compound, space group, system, method, result
HgZnSeTe, Pmn21, -0.5% uniaxial strain along [100], r2SCAN meta-GGA, maximum distance from Hg to its first-shell neighbors 2.811 angstrom; strain averaged over the two transverse directions 0.158 %
Zr₆PdSe₂, P-62m, -, GGA-PBEsol, heat of formation -0.80 eV atom⁻¹